DFT results

rhombohedral NaLi5O6 (R32, rhombohedral)
functional: HSE06
calculated VBM–CBM gap: 4.12 eV

hexagonal CrRu3 (10-10) surface (P6_3/mmc, hexagonal), 11.5 Å thin film
functional: HSE06
density of states N(E) averaged over approximately E_F ± 0.2 eV: 0.757 states/eV per atom

orthorhombic La2Al2Ge (Cmcm, orthorhombic)
functional: SOGGA
density of states N(E) averaged over approximately E_F ± 0.4 eV: 0.671 states/eV per atom

monoclinic Hf2ZrVS8 (P2/m, monoclinic), P on the S site (P_S) (next to 2 Hf and 1 V), substituted fraction x = 1/16
functional: HSE06+D3(BJ)
density of states N(E) averaged over approximately E_F ± 0.4 eV: 0.016 states/eV per atom
net spin magnetisation per cell: 1 Bohr magnetons
maximum atom-resolved spin moment: 1.107 Bohr magnetons